{"compound": "InAc₂SbO₇", "space_group": "No. 74", "method": "r2SCAN", "electron effective mass m_e* along the b direction [mₑ]": 0.32, "electron effective mass along c [mₑ]": 0.33, "m_e* along a [mₑ]": 0.33}
{"compound": "SnLa₃K₃S₈", "space_group": "No. 166", "method": "r²SCAN+rVV10", "m_n* parallel to the (001) plane [mₑ]": 0.33, "electron effective mass along c [mₑ]": 1.3}